With DD-RSH-CAM, we obtain for a Zn interstitial defect in luzonite Ga3AlAs4 (ordered alloy) (remark: the guest may have taken a host atom's site) a r_min(Zn–As), charge state q = 0 of 2.36 Å.